Relaxed structures from a DFT study of cyclo[CCH2CH2CHCHCH2CH2CH] adsorbed on Rh(211) precovered with 15.0 O per nm²

They can include metastable forms and reference structures, such as a clean host or a free molecule. Learned potentials proposed many of the starting structures, and made any amorphous part.

A slab (C8H11O16Rh72), relaxed in rev-vdW-DF2 with the first 36 atoms held:
107
Lattice="10.4379 0 0 -2.0876 10.227 0 0 0 27.5" pbc="T T F"
Rh 9.394 0.852 6
Rh 7.307 2.557 6
Rh 5.219 4.261 6
Rh 3.131 5.966 6
Rh 1.044 7.67 6
Rh -1.044 9.375 6
Rh 3.479 0 6.778
Rh 1.392 1.704 6.778
Rh -0.696 3.409 6.778
Rh 7.654 5.114 6.778
Rh 5.567 6.818 6.778
Rh 3.479 8.523 6.778
Rh 5.915 0.852 7.556
Rh 3.827 2.557 7.556
Rh 1.74 4.261 7.556
Rh -0.348 5.966 7.556
Rh 8.002 7.67 7.556
Rh 5.915 9.375 7.556
Rh 0 0 8.334
Rh 8.35 1.704 8.334
Rh 6.263 3.409 8.334
Rh 4.175 5.114 8.334
Rh 2.088 6.818 8.334
Rh 0 8.523 8.334
Rh 2.436 0.852 9.112
Rh 0.348 2.557 9.112
Rh 8.698 4.261 9.112
Rh 6.611 5.966 9.112
Rh 4.523 7.67 9.112
Rh 2.436 9.375 9.112
Rh 6.959 0 9.89
Rh 4.871 1.704 9.89
Rh 2.783 3.409 9.89
Rh 0.696 5.114 9.89
Rh -1.392 6.818 9.89
Rh 6.959 8.523 9.89
Rh 9.386 0.859 10.632
Rh 1.036 7.68 10.639
Rh 7.289 2.56 10.674
Rh 5.218 4.266 10.661
Rh 3.115 5.973 10.682
Rh -1.061 9.378 10.674
Rh 1.395 1.699 11.442
Rh -0.688 3.413 11.421
Rh 5.579 6.801 11.445
Rh 3.475 8.51 11.449
Rh 1.395 10.225 11.417
Rh 7.655 5.107 11.466
Rh 5.915 0.806 12.191
Rh 3.826 2.549 12.193
Rh 1.716 4.248 12.185
Rh -0.352 5.981 12.175
Rh 7.98 7.657 12.188
Rh 5.896 9.355 12.207
Rh 8.377 1.71 12.938
Rh 10.306 0.001 13.009
Rh 4.148 5.075 12.966
Rh 1.979 6.821 13.03
Rh -0.042 8.525 12.956
Rh 6.162 3.477 13.061
Rh 0.454 2.604 13.812
Rh 6.772 6.038 13.81
Rh 2.532 0.848 13.874
Rh 8.961 4.45 13.92
Rh 4.729 7.732 13.927
Rh 2.565 9.378 13.898
O 7.654 3.004 14.237
O 3.386 6.282 14.296
O -0.896 9.659 14.332
O 9.184 0.818 14.51
O 0.984 7.806 14.51
Rh 5.043 1.632 14.633
Rh 3.104 3.319 14.726
O 5.1 3.647 14.826
Rh -0.811 6.897 15.017
Rh 5.405 10.116 15.025
O 1.712 2.018 15.227
Rh 1.027 4.933 15.219
O 8.11 5.624 15.237
O 3.821 0.268 15.292
O -0.348 3.615 15.319
O 5.728 6.78 15.335
O 3.881 8.881 15.289
Rh 7.137 8.06 15.666
O 6.54 1.347 15.793
O 2.603 4.502 16.14
O 0.233 6.142 16.419
O -1.63 8.07 16.398
H 10.077 0.958 16.508
C 6.432 9.701 16.731
H 5.029 8.142 17.224
C 9.451 0.507 17.287
H 8.316 2.347 17.262
C 5.995 8.589 17.478
C 8.665 1.627 18.018
H 8.054 10.212 17.97
H 6.579 1.79 18.728
H 9.385 2.177 18.652
H 7.604 7.894 18.743
C 7.478 1.174 18.831
C 6.554 8.214 18.836
H 5.985 7.345 19.193
C 7.415 0.101 19.633
C 6.464 9.372 19.881
H 7.415 9.925 19.894
H 4.379 10.114 20.136
H 6.362 8.915 20.876

A slab (C8H11O16Rh72), relaxed in rev-vdW-DF2 with the first 36 atoms held:
107
Lattice="10.4379 0 0 -2.0876 10.227 0 0 0 27.5" pbc="T T F"
Rh 9.394 0.852 6
Rh 7.307 2.557 6
Rh 5.219 4.261 6
Rh 3.131 5.966 6
Rh 1.044 7.67 6
Rh -1.044 9.375 6
Rh 3.479 0 6.778
Rh 1.392 1.704 6.778
Rh -0.696 3.409 6.778
Rh 7.654 5.114 6.778
Rh 5.567 6.818 6.778
Rh 3.479 8.523 6.778
Rh 5.915 0.852 7.556
Rh 3.827 2.557 7.556
Rh 1.74 4.261 7.556
Rh -0.348 5.966 7.556
Rh 8.002 7.67 7.556
Rh 5.915 9.375 7.556
Rh 0 0 8.334
Rh 8.35 1.704 8.334
Rh 6.263 3.409 8.334
Rh 4.175 5.114 8.334
Rh 2.088 6.818 8.334
Rh 0 8.523 8.334
Rh 2.436 0.852 9.112
Rh 0.348 2.557 9.112
Rh 8.698 4.261 9.112
Rh 6.611 5.966 9.112
Rh 4.523 7.67 9.112
Rh 2.436 9.375 9.112
Rh 6.959 0 9.89
Rh 4.871 1.704 9.89
Rh 2.783 3.409 9.89
Rh 0.696 5.114 9.89
Rh -1.392 6.818 9.89
Rh 6.959 8.523 9.89
Rh 7.308 2.559 10.643
Rh 9.386 0.841 10.671
Rh 5.221 4.268 10.667
Rh 3.136 5.968 10.654
Rh 1.045 7.672 10.668
Rh -1.042 9.371 10.672
Rh 3.478 0.005 11.446
Rh 1.385 1.698 11.434
Rh 9.742 3.4 11.424
Rh 7.651 5.117 11.424
Rh 5.557 6.828 11.441
Rh 3.473 8.524 11.449
Rh 5.914 0.855 12.177
Rh 3.83 2.547 12.17
Rh 1.721 4.252 12.176
Rh -0.384 5.945 12.183
Rh 7.987 7.648 12.199
Rh 5.903 9.356 12.186
Rh 8.309 1.66 12.994
Rh 6.235 3.35 12.974
Rh 4.113 5.114 12.993
Rh 2.132 6.758 13.001
Rh -0.014 8.451 13.032
Rh 8.309 10.162 13.037
Rh 4.558 7.791 13.83
Rh 2.577 1.055 13.91
Rh 0.406 2.624 13.866
Rh 8.726 4.298 13.924
Rh 6.662 6.037 13.89
Rh 2.587 9.622 13.913
O 5.427 4.508 14.346
O 1.436 8.052 14.296
O -0.703 9.753 14.324
O 9.626 1.155 14.38
O 7.475 2.785 14.408
Rh 0.828 5.136 14.656
O 2.851 5.653 14.686
Rh 2.847 3.585 14.755
Rh -1.26 6.865 14.796
Rh 6.997 8.585 14.784
Rh 7.041 0.203 14.98
O 3.764 0.392 15.338
O 1.681 2.132 15.303
O -0.398 3.761 15.287
O 7.923 5.457 15.3
O 5.766 7.144 15.253
O 3.809 8.91 15.278
Rh 4.901 1.928 15.4
O 0.264 6.486 15.865
O 8.505 8.251 15.88
O 6.4 9.86 16.057
H 4.855 5.399 16.323
O 6.404 1.353 16.366
C 3.854 3.483 16.506
H 2.908 1.635 17.067
C 4.434 4.735 17.083
H 2.805 6.158 17.135
C 3.749 2.306 17.266
H 5.267 4.451 17.75
C 3.341 5.53 17.862
H 5.533 2.146 18.475
H 1.289 5.03 18.521
H 3.872 6.231 18.532
C 4.439 2.094 18.594
C 2.332 4.72 18.637
H 4.208 1.072 18.926
C 2.597 3.672 19.431
C 3.979 3.125 19.675
H 4.7 3.956 19.713
H 1.761 3.161 19.917
H 4.025 2.631 20.655

A slab (C8H11O16Rh72), relaxed in rev-vdW-DF2 with the first 36 atoms held:
107
Lattice="10.4379 0 0 -2.0876 10.227 0 0 0 27.5" pbc="T T F"
Rh 9.394 0.852 6
Rh 7.307 2.557 6
Rh 5.219 4.261 6
Rh 3.131 5.966 6
Rh 1.044 7.67 6
Rh -1.044 9.375 6
Rh 3.479 0 6.778
Rh 1.392 1.704 6.778
Rh -0.696 3.409 6.778
Rh 7.654 5.114 6.778
Rh 5.567 6.818 6.778
Rh 3.479 8.523 6.778
Rh 5.915 0.852 7.556
Rh 3.827 2.557 7.556
Rh 1.74 4.261 7.556
Rh -0.348 5.966 7.556
Rh 8.002 7.67 7.556
Rh 5.915 9.375 7.556
Rh 0 0 8.334
Rh 8.35 1.704 8.334
Rh 6.263 3.409 8.334
Rh 4.175 5.114 8.334
Rh 2.088 6.818 8.334
Rh 0 8.523 8.334
Rh 2.436 0.852 9.112
Rh 0.348 2.557 9.112
Rh 8.698 4.261 9.112
Rh 6.611 5.966 9.112
Rh 4.523 7.67 9.112
Rh 2.436 9.375 9.112
Rh 6.959 0 9.89
Rh 4.871 1.704 9.89
Rh 2.783 3.409 9.89
Rh 0.696 5.114 9.89
Rh -1.392 6.818 9.89
Rh 6.959 8.523 9.89
Rh -1.029 9.367 10.643
Rh 9.389 0.846 10.666
Rh 7.319 2.553 10.681
Rh 5.226 4.262 10.671
Rh 3.125 5.958 10.666
Rh 1.05 7.67 10.676
Rh 3.485 0.004 11.44
Rh 1.389 1.71 11.428
Rh 7.649 5.109 11.436
Rh 5.547 6.819 11.447
Rh 3.474 8.516 11.444
Rh 9.735 3.39 11.454
Rh 5.931 0.854 12.161
Rh 3.84 2.539 12.174
Rh 1.728 4.252 12.183
Rh -0.383 5.947 12.179
Rh 8.006 7.632 12.167
Rh 5.921 9.358 12.167
Rh 8.342 10.187 12.926
Rh 6.23 3.352 13.007
Rh 4.098 5.114 13.02
Rh 2.124 6.759 13.037
Rh 8.399 1.541 13.099
Rh -0.003 8.455 13.052
Rh 0.363 2.571 13.811
Rh 4.559 7.821 13.811
Rh 2.546 0.998 13.906
Rh 8.722 4.316 13.933
Rh 6.667 6.115 13.925
Rh 2.64 9.657 13.89
O 5.456 4.604 14.33
O 1.468 8.086 14.312
O -0.782 9.759 14.313
O 7.524 2.76 14.374
Rh 6.892 8.708 14.592
Rh 2.729 3.553 14.705
Rh 0.747 5.141 14.664
O 2.789 5.631 14.704
Rh -1.325 6.949 14.818
O 8.845 0.508 14.859
Rh 4.919 1.955 15.048
O 3.799 0.431 15.314
O 1.603 2.058 15.275
O -0.421 3.69 15.267
O 7.918 5.486 15.317
O 5.746 7.211 15.267
O 3.837 8.961 15.292
Rh 7.174 0.156 15.752
O 0.217 6.539 15.831
O 8.327 8.373 15.794
O 4.068 3.335 16.031
O 6.1 1.43 16.5
H 9.594 0.613 17.192
H 4.438 8.02 17.291
C 5.822 9.621 17.485
H 8.755 6.578 17.92
C 6.998 10.132 17.856
H 6.527 5.907 17.973
C 4.914 8.605 18.095
H -0.971 8.814 18.157
C 6.763 6.87 18.438
C 8.047 7.271 18.387
H 4.087 9.118 18.619
C 8.684 8.538 18.885
C 5.601 7.596 19.055
C 7.77 9.763 19.103
H 4.827 6.862 19.33
H 0.06 0.391 19.37
H -1.213 8.329 19.828
H 5.891 8.099 19.986
H 7.098 9.605 19.954

A slab (C8H11O16Rh72), relaxed in rev-vdW-DF2 with the first 36 atoms held:
107
Lattice="10.4379 0 0 -2.0876 10.227 0 0 0 27.5" pbc="T T F"
Rh 9.394 0.852 6
Rh 7.307 2.557 6
Rh 5.219 4.261 6
Rh 3.131 5.966 6
Rh 1.044 7.67 6
Rh -1.044 9.375 6
Rh 3.479 0 6.778
Rh 1.392 1.704 6.778
Rh -0.696 3.409 6.778
Rh 7.654 5.114 6.778
Rh 5.567 6.818 6.778
Rh 3.479 8.523 6.778
Rh 5.915 0.852 7.556
Rh 3.827 2.557 7.556
Rh 1.74 4.261 7.556
Rh -0.348 5.966 7.556
Rh 8.002 7.67 7.556
Rh 5.915 9.375 7.556
Rh 0 0 8.334
Rh 8.35 1.704 8.334
Rh 6.263 3.409 8.334
Rh 4.175 5.114 8.334
Rh 2.088 6.818 8.334
Rh 0 8.523 8.334
Rh 2.436 0.852 9.112
Rh 0.348 2.557 9.112
Rh 8.698 4.261 9.112
Rh 6.611 5.966 9.112
Rh 4.523 7.67 9.112
Rh 2.436 9.375 9.112
Rh 6.959 0 9.89
Rh 4.871 1.704 9.89
Rh 2.783 3.409 9.89
Rh 0.696 5.114 9.89
Rh -1.392 6.818 9.89
Rh 6.959 8.523 9.89
Rh 9.395 0.855 10.633
Rh 5.221 4.264 10.643
Rh 7.307 2.566 10.655
Rh 3.133 5.962 10.676
Rh 1.044 7.672 10.661
Rh -1.061 9.367 10.694
Rh 1.387 1.693 11.436
Rh -0.693 3.418 11.423
Rh 3.479 8.523 11.448
Rh 1.39 10.22 11.425
Rh 7.654 5.124 11.453
Rh 5.568 6.812 11.458
Rh 5.922 0.835 12.168
Rh 3.812 2.53 12.188
Rh 1.711 4.239 12.179
Rh -0.351 5.971 12.181
Rh 7.991 7.651 12.206
Rh 5.908 9.37 12.185
Rh 8.373 1.69 12.928
Rh 6.183 3.426 12.982
Rh 4.21 5.043 12.992
Rh 2.047 6.765 13.01
Rh -0.033 8.479 13.037
Rh 8.236 10.197 13.029
Rh 0.38 2.597 13.845
Rh 2.472 0.855 13.89
Rh 8.83 4.429 13.887
Rh 6.694 6.07 13.86
Rh 4.747 7.86 13.93
Rh 2.595 9.508 13.909
O 7.593 2.942 14.239
O 3.489 6.342 14.251
O 1.375 8.02 14.356
O -0.907 9.619 14.393
O 9.205 0.851 14.52
Rh 4.961 1.756 14.637
Rh 2.957 3.358 14.663
O 4.964 3.876 14.666
Rh 0.885 5.124 14.838
Rh -1.254 6.927 14.893
Rh 7.442 0.038 15.097
O 3.788 0.351 15.301
O 1.643 2.026 15.253
O -0.387 3.719 15.281
O 7.945 5.473 15.29
O 3.878 8.978 15.316
O 5.638 6.854 15.368
Rh 6.968 8.17 15.746
O 6.415 1.465 15.834
O 2.422 4.708 15.879
O 0.267 6.5 15.944
O 8.648 8.068 16.42
H 9.973 1.048 16.603
C 6.303 9.82 16.83
H 8.22 2.458 17.346
H 4.854 8.299 17.301
C 9.341 0.609 17.386
C 5.83 8.718 17.565
H 10.021 0.081 18.073
C 8.568 1.745 18.108
H 9.296 2.297 18.73
H 6.495 1.949 18.842
H 7.408 7.961 18.834
C 7.381 1.314 18.933
C 6.371 8.322 18.925
H 5.769 7.474 19.28
C 7.299 0.24 19.733
C 6.324 9.48 19.971
H 7.289 10.006 19.979
H 6.35 0.049 20.243
H 6.216 9.026 20.967

A slab (C8H11O16Rh72), relaxed in rev-vdW-DF2 with the first 36 atoms held:
107
Lattice="10.4379 0 0 -2.0876 10.227 0 0 0 27.5" pbc="T T F"
Rh 9.394 0.852 6
Rh 7.307 2.557 6
Rh 5.219 4.261 6
Rh 3.131 5.966 6
Rh 1.044 7.67 6
Rh -1.044 9.375 6
Rh 3.479 0 6.778
Rh 1.392 1.704 6.778
Rh -0.696 3.409 6.778
Rh 7.654 5.114 6.778
Rh 5.567 6.818 6.778
Rh 3.479 8.523 6.778
Rh 5.915 0.852 7.556
Rh 3.827 2.557 7.556
Rh 1.74 4.261 7.556
Rh -0.348 5.966 7.556
Rh 8.002 7.67 7.556
Rh 5.915 9.375 7.556
Rh 0 0 8.334
Rh 8.35 1.704 8.334
Rh 6.263 3.409 8.334
Rh 4.175 5.114 8.334
Rh 2.088 6.818 8.334
Rh 0 8.523 8.334
Rh 2.436 0.852 9.112
Rh 0.348 2.557 9.112
Rh 8.698 4.261 9.112
Rh 6.611 5.966 9.112
Rh 4.523 7.67 9.112
Rh 2.436 9.375 9.112
Rh 6.959 0 9.89
Rh 4.871 1.704 9.89
Rh 2.783 3.409 9.89
Rh 0.696 5.114 9.89
Rh -1.392 6.818 9.89
Rh 6.959 8.523 9.89
Rh 9.369 0.851 10.672
Rh 7.292 2.564 10.663
Rh 5.207 4.273 10.668
Rh 3.103 5.973 10.652
Rh 1.028 7.675 10.654
Rh -1.058 9.38 10.671
Rh 1.392 1.686 11.43
Rh 9.742 3.398 11.427
Rh 7.656 5.106 11.434
Rh 5.567 6.807 11.427
Rh 3.475 8.51 11.439
Rh 1.402 10.218 11.427
Rh 5.892 0.816 12.215
Rh 3.827 2.539 12.165
Rh 1.72 4.224 12.19
Rh 7.986 7.646 12.197
Rh 5.905 9.354 12.199
Rh -0.382 5.932 12.251
Rh 10.358 0.009 13.022
Rh 8.293 1.711 13.015
Rh 6.219 3.412 12.972
Rh 4.075 5.201 12.975
Rh 2.049 6.844 12.992
Rh -0.044 8.545 12.96
Rh 0.528 2.547 13.838
Rh 6.832 6.051 13.824
Rh 4.778 7.686 13.826
Rh 8.827 4.258 13.859
Rh 2.696 9.377 13.913
Rh 2.682 0.896 13.956
O -0.79 9.734 14.343
O 5.189 4.433 14.394
O 1.11 7.899 14.449
O 9.27 0.852 14.507
O 7.274 2.707 14.486
O 2.938 5.93 14.532
Rh 3.507 3.346 14.846
Rh 1.31 4.828 14.864
Rh 5.567 1.567 15.034
Rh -0.517 6.794 15.023
Rh 5.616 9.953 15.096
O 1.944 2.183 15.22
O -0.278 3.662 15.211
O 8.294 5.63 15.158
O 4.051 0.325 15.28
O 5.827 6.885 15.311
O 4.013 8.758 15.273
Rh 7.362 7.974 15.756
O 4.627 2.751 16.22
O 0.675 5.936 16.242
O 6.78 0.867 16.317
H -0.016 0.841 16.376
O -1.369 7.853 16.431
C 6.787 9.614 16.78
C 9.848 0.435 17.217
H 8.766 2.302 17.231
H 5.347 8.151 17.431
C 6.351 8.553 17.604
H -1.942 10.139 17.854
C 9.168 1.6 17.977
H 9.964 2.152 18.512
H 7.995 7.791 18.78
C 8.059 1.216 18.924
H 7.178 1.863 18.897
C 6.984 8.2 18.936
H 6.38 7.396 19.378
C 8.04 0.171 19.765
H 8.039 9.905 19.815
C 7.068 9.401 19.928
H 7.142 0.014 20.37
H 7.058 8.988 20.948

A slab (O16Rh72), relaxed in rev-vdW-DF2 with the first 36 atoms held:
88
Lattice="10.4379 0 0 -2.0876 10.227 0 0 0 27.5" pbc="T T F"
Rh 9.394 0.852 6
Rh 7.307 2.557 6
Rh 5.219 4.261 6
Rh 3.131 5.966 6
Rh 1.044 7.67 6
Rh -1.044 9.375 6
Rh 3.479 0 6.778
Rh 1.392 1.704 6.778
Rh -0.696 3.409 6.778
Rh 7.654 5.114 6.778
Rh 5.567 6.818 6.778
Rh 3.479 8.523 6.778
Rh 5.915 0.852 7.556
Rh 3.827 2.557 7.556
Rh 1.74 4.261 7.556
Rh -0.348 5.966 7.556
Rh 8.002 7.67 7.556
Rh 5.915 9.375 7.556
Rh 0 0 8.334
Rh 8.35 1.704 8.334
Rh 6.263 3.409 8.334
Rh 4.175 5.114 8.334
Rh 2.088 6.818 8.334
Rh 0 8.523 8.334
Rh 2.436 0.852 9.112
Rh 0.348 2.557 9.112
Rh 8.698 4.261 9.112
Rh 6.611 5.966 9.112
Rh 4.523 7.67 9.112
Rh 2.436 9.375 9.112
Rh 6.959 0 9.89
Rh 4.871 1.704 9.89
Rh 2.783 3.409 9.89
Rh 0.696 5.114 9.89
Rh -1.392 6.818 9.89
Rh 6.959 8.523 9.89
Rh 9.396 0.855 10.652
Rh 7.311 2.562 10.677
Rh 5.221 4.264 10.652
Rh 3.126 5.958 10.681
Rh 1.045 7.672 10.666
Rh -1.05 9.368 10.681
Rh 1.386 1.698 11.434
Rh -0.695 3.407 11.437
Rh 7.653 5.114 11.438
Rh 5.562 6.811 11.433
Rh 3.479 8.518 11.425
Rh 1.387 10.226 11.425
Rh 5.906 0.841 12.162
Rh 3.817 2.543 12.189
Rh 1.716 4.25 12.164
Rh -0.351 5.962 12.185
Rh 7.996 7.645 12.164
Rh 5.903 9.361 12.189
Rh 10.364 0.003 13.013
Rh 8.393 1.638 13.011
Rh 6.189 3.438 13.011
Rh 4.192 5.042 13.013
Rh 2.046 6.754 13.037
Rh -0.055 8.469 13.037
Rh 0.397 2.626 13.822
Rh 6.669 6.027 13.822
Rh 2.507 0.929 13.867
Rh 8.835 4.428 13.885
Rh 4.583 7.755 13.867
Rh 2.509 9.465 13.939
O 7.615 2.935 14.252
O 3.422 6.247 14.353
O 1.301 7.985 14.379
O -0.826 9.716 14.353
Rh 7.062 0.089 14.718
O 9.084 0.505 14.707
Rh 4.938 1.824 14.719
Rh 2.906 3.404 14.688
O 4.941 3.887 14.708
Rh 6.93 8.641 14.687
Rh 0.818 5.15 14.906
Rh -1.38 6.945 14.906
O 1.618 2.033 15.244
O 5.843 7.105 15.244
O 3.774 0.388 15.309
O -0.408 3.699 15.27
O 7.881 5.453 15.27
O 3.801 8.889 15.308
O 6.448 1.504 15.83
O 2.329 4.683 15.961
O 0.099 6.513 15.995
O 8.298 8.332 15.96
